an unsupported 8-cation-layer (011) slab cleaved from ferroelectric o-ZrO₂ (Pca21) (c as the polar axis, 2 O removed from each side per 38 Å² cell, 2 F added for every O removed) was studied in r2SCAN+rVV10 (remark: not checked against measurements; includes the effect of the field from its faces' net charge; it may have no barrier to the lower form; only metastable), where its surface excess stress per side of the slab, parallel to the 5.27 Å cell axis (negative if compressive) equals -1.23 N/m, its surface excess stress per side of the slab, at right angles to the 5.27 Å cell axis (negative if compressive) equals -1.79 N/m and its abs. excess shear stress (per face, along the 5.27 Å cell axis) equals 0.06 N/m.